Simulation summary

HSE06 gives the Si_O defect (site 2 of 5) in β-MgMoO4 in C2/m, #12 (1 in 32) a lattice parameter along the a axis of 10.34 Å, a lattice parameter b of 9.185 Å, a c-axis length of 7.294 Å, a mean nearest-neighbor distance d_NN of the dopant site of 1.712 Å and a lattice volume change on a per-atom basis of 2.051 %.